| formula | system | method | remark | nearest-neighbor distance of Ni [angstrom] |
|---|---|---|---|---|
| an extra Ni atom in amorphous MgSiO3 | charge +3, mean over cells' lowest sites | r²SCAN | this method missed its lab check; a learned potential made the glass; charge or spin leaves the guest in some cells | 1.88 |
| added Ni atom in a-HfAl2O5 | charge state 0, ground-state site in each structural model, averaged over models | r²SCAN | this method missed its lab check; a learned potential made the glass | 1.81 |